When a hexagonal RhCo(11-20) slab (P-6m2) (film thickness 5.2 Å) is calculated with DFT (PBEsol), the net magnetization is 1.48 μ_B/atom.
We ran DFT (PBEsol) on Sc2AlInN4 (Cm) and found that its density ρ is 5.518 g cm⁻³, its average nearest-neighbor distance is 2.153 angstrom, its unit cell dimension a is 10.39 angstrom, its lattice constant b is 3.131 angstrom, its cell parameter along the c axis is 5.396 angstrom and its conventional unit-cell parameter β is 99.47 deg.
We ran rSCAN on a neutral Sn-on-Ge antisite defect in orthorhombic Sn2GeSi5 (Amm2) (relative to the pure elements, supercell of 32 atoms) (remark: doubtful: it includes the strain energy of another functional's geometry) and found that its formation enthalpy is 0.58 eV.
We ran DFT (PBEsol) on an O atom occupying a F lattice site (site 2 of 4) in tetragonal CsAs4F13 (I-4) (1 out of 26) and found that its cell parameter along the c axis is 6.750 angstrom, its mean distance between the dopant and the closest atom is 1.659 angstrom and its relative change in mean atomic volume is 5.617 %.